Formula  Space group  Case  Theory  Remark  Result
m-HfO2  -  As on the Hf site (As_Hf), charge -1  PBEsol (partly with r2SCAN force constants) + T-matrix  not checked against measurements; the defect's scattering is probably a little low; a charged defect's resonance can depend on the cell's size; the host's anharmonic force constants fit less well than usual  lowest resonant phonon-scattering frequency, sharp or broad, from the scattering phase shifts 7.8 THz
clean W(110)  -  surface W atom (bonded to H and 10 W; level with the adsorbate-free surface's top heavy atom; one of 2 alike) beside the adsorbed product of the step Et* → CH2=CH2* + H* (earlier: Et is adsorbed alone), coverage 0.88 per nm²  r2SCAN ΔSCF on r2SCAN+rVV10 geometries  its lab check passed, but had no case like this; the product may have lower forms  W 4f7/2 binding energy (referenced to the Fermi level, calibrated to one measured line) 31.19 eV; ΔBE(W 4f7/2) vs. the substrate peak -0.20 eV; initial-state component of the W 4f7/2 binding energy shift with respect to the substrate line -0.06 eV; W 4f7/2 XPS shift due to final-state effects, measured from the substrate's own peak -0.14 eV
anatase (TiO2)  -  Pd on the Ti site (Pd_Ti), with the pure elements as reservoirs  hybrid DFT (HSE06)  a hybrid suits this metal reservoir poorly; not checked against measurements  E_f(q = +1, EF = E_VBM) 9.02 eV; E_f(q = -1, EF = E_VBM) 12.24 eV; E_f(q = -2, EF = E_VBM) 15.31 eV; E_f(q = -3, EF = E_VBM) 18.77 eV
reaction MoH2Cp2* → MoHCp2* + H* on Mo(321) precovered with 10.8 NH per nm²  -  1.67 nm² cell  harmonic transition-state theory on r2SCAN+rVV10//rev-vdW-DF2  the same calculation in rev-vdW-DF2 missed its lab check on clean surfaces' barriers; no saddle, as the path falls straight to the products; may be too fast, as any rise to the separated fragments isn't counted  base-10 logarithm of the reaction probability per incident gas molecule at 300 °C, if not blocked by the layer 0.0
subsurface interstitial O under the Si-terminated MnP-type RhSi(011) surface  -  axes b < a < c, the most weakly bound atom of an adsorbed layer of 10.1 O atoms/nm² (8 per cell), with the others left on the surface, most stable site 2.15 to 4.3 Å deep  BEEF-vdW on rescaled rev-vdW-DF2 geometries  the same calculation in rev-vdW-DF2 missed its lab check on pure metals; the layer reconstructs the surface, and other reconstructions may be lower; a whole plane shifted sideways, so it may depend on the slab's size; reference state: metastable, as a structure with a displaced host atom lies over 1 eV lower  energy relative to adsorbed O 0.74 eV
the second transition state in the aqueous cleavage of the In-As bond of In(OH)2(H2O)-AsH2 (a cluster model of InAs) by acid hydrolysis with H3O⁺  -  1 further explicit water, etchant at 1 mol/L, hydrolysis; at this point: In-As breaks  ωB97M-V/SMD//B3LYP-D4  -  WBI(In–As_leaving) 0.13; central In atomic charge (IAO) 1.61 e; charge of the departing As atom in the intrinsic atomic orbital basis 0.15 e
cubic InP  F-43m  Na on the In site (Na_In), charge -2, atom: In with 4 P at 2.50 to 2.58 Å, 4.2 Å from the defect  HSE06 ΔSCF on r2SCAN geometries  such values missed their lab check, which had only other elements; one k-point can split like atoms by about 0.3 eV  In 3d binding energy shift with respect to the pristine bulk -0.59 eV
IrO(chd)* to Ir(chd)* + O* conversion on the (211) surface of iridium  -  chd: 1,3-cyclohexadiene  harmonic transition-state theory on RPBE//rev-vdW-DF2  an adsorbate's ring lies on the surface, and has nearly left its metal; the saddle has no imaginary mode on a rigid slab  log10(k1/s⁻¹), forward step, T = 200 °C 8.7; log10(k1/s⁻¹), forward step, T = 300 °C 9.4; log10(k1/s⁻¹), forward step, T = 400 °C 9.9
transfer of one hydrogen atom from CH3OH* to the surface, leaving CH2OH*, on Ru(0001) initially covered with 1.3 Cp rings/nm²  -  1.59 nm² cell  r2SCAN+rVV10//rev-vdW-DF2  not checked against measurements  energy of reaction with all species adsorbed separately -0.35 eV
Al2O3 on As-terminated In0.5Ga0.5As(001)  -  As atom (bonded to 1 Ga at 2.42 Å, 2 Al at 2.45 to 2.63 Å and 1 In at 2.63 Å; 3.7 Å from the defect's centre; 1.0 Å into the In0.5Ga0.5As from the interface) at a regular As-As bond with added F (charge -1; 0.2 Å into the In0.5Ga0.5As from the interface) in a stack  HSE06 ΔSCF  atoms' shifts narrowly missed their lab check; one small model of the interface; the alloy is an ordered stand-in; the passivant doesn't stay bonded at the defect  As 3d core-level shift relative to the same atom in the defect-free structure -0.79 eV
diamond cubic Si  Fd-3m  Bi on Si's site next to C on Si's site, net spin 0 μB at charge +1 and 1 μB at charge 0  DFT (r2SCAN)  such barriers missed their lab check, and real ones can be far lower  ΔEb for e⁻ capture (Marcus), initial charge state +1 0.02 eV; ΔEb for h⁺ capture (Marcus), initial charge state 0 0.08 eV
amorphous In-Ga-Zn oxide (In:Ga:Zn = 1:3:2)  -  In atom (bonded to 5 O; 3.95 Å from the defect) at an O vacancy (charge 0; the missing O was bonded to 2 Ga and 1 Zn; nearest metals Ga at 1.5 Å, Ga at 1.5 Å, Zn at 2.0 Å, Ga at 2.9 Å and Zn at 3.5 Å)  DFT (r2SCAN)  not checked against measurements; a learned potential made the glass; with the core hole its sign may differ  In 1s binding energy shift in the initial-state approximation, relative to the In mean in the pristine film -0.01 eV; initial-state ΔBE(In 1s) vs. the same atom without the defect 0.08 eV
N-substituted Si3Ge (P-4m2, 3.12% of Ge atoms replaced, dopant density 3.8×10²⁰ cm⁻³)  -  ordered alloy, periodic array of neutral dopants, at the undoped r2SCAN lattice, site symmetry m, no spin-orbit coupling  LAK on r2SCAN geometries  not checked against measurements; another form is close in energy, and other methods may prefer it; the conduction band edge is ill-defined  dopant-induced shift of the lowest split conduction-band-edge level in the minority spin channel -0.274 eV; spectral weight of the lowest level of the split conduction band edge (minority spin) 25 %; ΔE_CBM (doped − undoped, 2nd-lowest sublevel, minority spin) 0.081 eV; spectral weight of the second-lowest CBM-derived level (minority spin) 69 %
cubic diamond (C)  -  defect pair of a vacancy and a vacancy (V_C–V_C), net spin 0 μB at charge +2 and 1 μB at charge +1  DD-r2SCAN + one-dimensional multiphonon theory with HSE06 coupling  such values missed their lab check badly, and real capture can be far faster  hole capture cross-section σp at 300 K via direct multiphonon emission, defect charge q = +1 before capture 3.6e-20 cm²
HfN  Fm-3m  Fe on the Hf site (Fe_Hf), rich limits set by the pure elements or spontaneous vacancies, ignoring other compounds  optB86b-vdW on r2SCAN geometries  not checked against measurements  solution energy of Fe under Hf-rich conditions, relative to bulk Fe 2.94 eV; solution energy of Fe under N-rich conditions, relative to bulk Fe 1.28 eV
ZrHfO4  Pc  defect pair of N on the O site and Mg on the Hf site (N_O–Mg_Hf), polar orthorhombic phase, Hf and Zr in alternate (001) planes, charge +2, spin 1/2, on the O site with 2 Hf and 1 Zr at a mean 2.11 Å, about C1 symmetry, nucleus: Mg with 6 O at 1.93 to 2.33 Å and 1 N at 2.30 Å, part of the defect, 2.3 Å from the atom with the most spin  hybrid DFT (HSE06)  the isotropic part lacks core polarization  A_iso(²⁵Mg) 1.66 MHz; b(²⁵Mg) = (A∥ − a)/2 0.18 MHz
a-InGaO (In:Ga = 2:1)  -  O atom (bonded to 2 In and 1 Ga; 2.70 Å from the defect) at interstitial H (charge -1; as a hydroxyl; nearest metals Ga at 2.4 Å, In at 2.5 Å, In at 2.7 Å, In at 2.9 Å and In at 3.0 Å)  LAK on r2SCAN geometries  such values missed their lab check; a learned potential made the glass; the structure isn't a minimum in HSE06; it may ionize in a larger cell; metals trap two of the electrons, and in HSE06 such forms are almost never as stable as charge +1  C_Q(¹⁷O) 4.03 MHz
amorphous In-Zn oxide (In:Zn = 1:2)  -  mean spectrum of 8 random O atoms, defect-free, quenched sample 2, 1 eV broadening, energy scale calibrated to ZnO's measured peak  LAK with a full core hole on r2SCAN geometries  such values missed their lab check; a learned potential made the glass  X-ray absorption onset E_onset at the O K edge (0.25 Mb criterion) 531.76 eV; intensity-weighted mean energy of the O K-edge absorption (528–548 eV) 538.38 eV; energy of the 1st of 2 peaks in the oxygen K-edge X-ray absorption spectrum 533.7 eV; energy of the 2nd of 2 peaks in the O K-edge XANES 537.3 eV
gas-phase conversion of WCl3I3 to WCl2I4 via protonolysis by HI with release of HCl  -  -  r2SCAN-D4 on a saddle from the learned potential OrbMol-v2  not checked against measurements; DFT didn't confirm this saddle  Eel(TS) − ΣE_el(isolated reactants) for the singlet path 87.9 kJ/mol
wurtzite GaN  P63mc  Ca on Ga's site next to In on Ga's site, charge 0, spin 1/2, about C1 symmetry, nucleus: Ga with 4 N at 1.93 to 1.95 Å, 4.66 Å from the atom with the most spin  hybrid DFT (HSE06)  the isotropic part lacks core polarization  principal value of A(⁶⁹Ga) closest to zero -2.15 MHz; ⁶⁹Ga principal hyperfine coupling constant (second largest in magnitude) -11.4 MHz; principal value of A(⁶⁹Ga) with the greatest magnitude -11.6 MHz
beta-Si3N4  P63/m  C on N's site next to a vacancy of N, on the N site with 3 Si neighbours at a mean 1.73 Å and the N site with 3 Si neighbours at a mean 1.74 Å, net spin 0 μB at charge 0 and 1 μB at charge -1  hybrid DFT (HSE06)  one vibration describes it poorly; such barriers missed their lab check, and real ones can be far lower  ΔEb for e⁻ capture (Marcus), initial charge state 0 0.14 eV; ΔEb for h⁺ capture (Marcus), initial charge state -1 0.85 eV
bare Ta(110)  -  ordered monolayer of the amine C12H27N (R-NH2 → RNH2*, R = dodecyl), 5.21 molecules per nm², 2 per cell  rev-vdW-DF2  this kind of calculation missed its lab check; such tilts were far too large  average tail tilt angle from the surface normal 24 degrees
HfSiO4  I41/amd  Si on Hf's site next to Ti on Hf's site, charge 0, atom: O with 2 Si at 1.65 to 1.72 Å and 1 Ti at 2.69 Å, 1.7 Å from the defect  HSE06 ΔSCF on r2SCAN geometries  such values missed their lab check  O 1s binding energy shift with respect to the pristine bulk 0.41 eV
the gas-phase protolysis Ti(OH)3I + H2O → Ti(OH)4 + HI  -  -  r2SCAN-D4//ωB97X-D3(BJ)  the same calculation in ωB97M-V missed its lab check on activation energies; the saddle lies below the separated products  enthalpic barrier at 298 K from infinitely separated reactants along the singlet reaction path -1.6 kJ/mol